DFT results

r2SCAN predicts that the point defect Ta(Ga) in Ga₂S₂Te [I4₁md, no. 109] (sublattice concentration 1/16) has a substitution energy of 1.75 eV.